{"compound": "Cu3In3O8", "space_group": "P21/c, No. 14", "method": "r²SCAN", "highest phonon frequency [cm-1]": 684, "highest longitudinal phonon frequency at gamma [cm-1]": 665, "mean phonon frequency [cm-1]": 337, "Debye temperature of the mean phonon frequency [K]": 646, "widest phonon gap [cm-1]": 0, "zero point energy [meV/atom]": 62.6}
{"compound": "Na2PdSe2", "space_group": "Cmc21, No. 36", "system": "at 300 K", "method": "r²SCAN", "median speed (heat carriers along the best direction) [km/s]": 2.0, "median lifetime (heat carriers along the best direction) [ps]": 3.6}